1. rhombohedral ScAlIn<sub>2</sub>O<sub>6</sub> (R3, rhombohedral), Sn substituting for Al, 1/4 substitution: DFT (PBE) (remark: doubtful: it includes the strain energy of another functional's geometry) substitutional energy 4.81 eV
2. orthorhombic NaNO<sub>2</sub> (Imm2, orthorhombic), S substituting for N, 1/8 substitution: MACE-MPA-0 (machine-learned potential) substitutional energy -1.55 eV